Computed values

r²SCAN run on Fe3Al4 (space group C2/m), Au substituting for Fe (next to 8 Al and 4 Fe), 11.1% Au finished: electronic DOS in a window of about ±0.4 eV centered on the Fermi energy = 0.377 states/eV per atom, spin polarization around the Fermi energy = -35.47 %, M_tot per cell = 15.22 Bohr magnetons, maximum atom-resolved spin moment = 2.229 Bohr magnetons
BLYP run on PtCsF₆ (space group R3̄m) finished: electronic DOS in a window of about ±0.2 eV centered on the Fermi energy = 1.654 states/eV per atom
SevenNet-0 (machine-learned potential) run on CuCo₂Ru (space group P4/mmm), Ag_Cu center, 1 in 8 finished: ΔE_sub = 1.25 eV
r²SCAN run on Ir₅Cr (space group P6̄2m), (101̄0) face, 8.1 Å film (remark: doubtful: it includes the strain energy of another functional's geometry) finished: E_surf = 3.16 J/m²
MACE-MPA-0 (machine-learned potential) run on Ni₂CoIrSc₄ (space group R3̄m) (remark: without LO-TO splitting) finished: ω_max(Γ) = 234 cm-1
r²SCAN run on In₂Ti₆N (space group Fm3̄m) finished: atomic volume = 16.1 Å^3/atom
PET-MAD-S 1.6 (machine-learned potential) run on In₅AgMg₄ (space group P4/mmm) finished: E_f = -0.12 eV atom⁻¹
r2SCAN+D3(BJ)-ATM run on SnCdK₂ (space group Cmcm), neutral Cuᵢ center, 32-atom cell, from the pure elements (remark: doubtful: it includes the strain energy of another functional's geometry) finished: defect formation energy = 1.38 eV